At the r2SCAN+rVV10 level, a perovskite cell of 8 CaTiO3 units with co-substitution of 1 Ca by Nd and 1 Ti by Al (one quasi-random cell, stress-free, space group P1) (remark: not checked against measurements) shows an average bond length d_av of Al of 1.920 Å, a shortest Al–ligand distance of 1.907 Å, an Al effective coordination number of 6, a largest aluminum shift from the ideal position of 0.01 Å and a largest oxygen shift from the ideal position of 0.48 Å.